rhombohedral LiBiS2 (R-3m) | HSE06 | computed direct band gap 2.02 eV | computed SOC-corrected band gap 1.28 eV | computed minimum direct band gap with spin-orbit coupling 1.28 eV
monoclinic PbMo3(BO3)4 (C2) | HSE06 | computed direct band gap 1.08 eV